Simulation summary

Formula; Space group; Case; Functional; Remark; Result
Sr3Pd4Bi2Sb2; No. 164; -; hybrid DFT (HSE06); -; density of states within about 0.4 eV of the Fermi level 0.264 states/eV per atom
Zn3Ga2Si3N8; No. 35; -; hybrid DFT (HSE06); -; "calculated widest gap near the Fermi level 1.671 eV; calculated gap between filled and empty levels 1.671 eV"
Cd3SSe2; No. 157; phosphorus at the selenium position (site 2 of 2), on 1 of 12 sublattice sites; DFT (r2SCAN); -; "calculated widest gap near the Fermi level 1.205 eV; calculated gap between filled and empty levels 0.000 eV"
CrIr4; No. 87; -; DFT (PBEsol); -; "elastic constant C33 574.2 GPa; elastic constant C44 277.2 GPa; Poisson's ratio (Hill average) 0.247; longitudinal speed of sound in a polycrystal 5.746 km/s; transverse speed of sound in a polycrystal 3.329 km/s; elastic Debye temperature 461.9 K"
SrLaIr2Ga2; No. 164; platinum at the iridium position, on 1 of 8 sublattice sites; vdW-DF; -; density of states within about 0.4 eV of the Fermi level 0.584 states/eV per atom
WZnAl2; I-4m2; (100) surface, 7.4 Å film; r2SCAN+D3(BJ); -; density of states within about 0.2 eV of the Fermi level 0.380 states/eV per atom
MgNi5As2; No. 12; -; PET-OMat-S (machine-learned potential); -; volume 13.5 Å³/atom
BaFeRhAs2; I-4m2; (100) surface, 6.0 Å film; r2SCAN+rVV10; -; "density of states within about 0.2 eV of the Fermi level 0.398 states/eV per atom; spin polarisation near the Fermi level -7.81 %; largest spin moment on one atom 2.707 μB"
BeAg2SnS4; I-42m; (100) surface, 5.2 Å film; DFT (r2SCAN); -; ionization energy 5.63 eV
In7GaSe6S2; No. 156; lead at the indium position (site 2 of 7), on 1 of 21 sublattice sites; rVV10; doubtful; substitution energy 1.08 eV
Ti6Pt7Al16; Fm-3m; Ga substituting for Al (13-fold site), 1 in 16; DFT (r2SCAN); -; "lattice constant a 12.16 Å; mean distance from the doped site to its 13 nearest neighbours 2.882 Å; change in volume per atom 0.126 %"
Cd2Hg2S3Se; No. 6; phosphorus at the selenium position, on 1 of 4 sublattice sites; hybrid DFT (HSE06); -; "calculated widest gap near the Fermi level 0.791 eV; calculated gap between filled and empty levels 0.000 eV"
La7Ni16; Fmm2; Co substituting for Ni (6-fold site), 1 in 32; DFT (PBEsol); -; substitution energy 0.53 eV
IrCuS3; No. 12; -; DFT (LDA); -; density of states within about 0.4 eV of the Fermi level 0.483 states/eV per atom
AuAg5; No. 189; (10-10) facet, 17.1-Å-thick slab; DFT (r2SCAN); -; surface energy 1.02 J/m2
V4MoMn5; No. 123; (101) facet, 11.2-Å-thick slab; HISS; doubtful: it includes the strain energy of another functional's geometry; surface energy 4.05 J/m2
Sc3Pd4Ag; R-3m; Cu substituting for Pd (next to 3 Ag, 6 Pd and 5 Sc), 1 in 16; DFT (r2SCAN); -; density of states within about 0.4 eV of the Fermi level 0.562 states/eV per atom
Cs2ZnF5; No. 123; neutral fluorine vacancy (6-fold site), 32 atoms/cell; TASK; -; density of states within about 0.4 eV of the Fermi level 0.462 states/eV per atom
In2PbF4; No. 139; -; rVV10; -; calculated band gap 1.45 eV
HfCo6As4; P-6m2; P substituting for As (9-fold site), 1 in 12; DFT (r2SCAN); -; density of states within about 0.4 eV of the Fermi level 0.720 states/eV per atom
Ru2Co5; -; film, in (0001) orientation,, approximately 14 Å thick, {111} in cubic notation; MS1; -; "density of states within about 0.2 eV of the Fermi level 0.847 states/eV per atom; spin polarisation near the Fermi level -11.67 %; largest spin moment on one atom 1.888 μB"
Fe6Co; No. 166; (0001) facet, 17.0-Å-thick slab; BEEF-vdW; -; net moment 2.37 μB/atom
SrFeO6I; No. 149; neutral oxygen vacancy, 27 atoms/cell; DFT (r2SCAN); "not the ground state; doubtful: two programs disagree under PBEsol"; "net spin moment of the cell 15 μB; largest spin moment on one atom 4.011 μB"
HfTiNiSi2; No. 26; -; DFT (PBEsol); -; "density of states within about 0.4 eV of the Fermi level 0.503 states/eV per atom; shear modulus (Hill average) 102.7 GPa; Young's modulus (Hill average) 256.8 GPa; highest zone-centre vibration of the computed cell 462.2 cm⁻¹; energy of mixing from Ti2NiSi2 and Hf2NiSi2 in the P4/mbm structure 4.067 meV/atom; Poisson's ratio (Hill average) 0.250"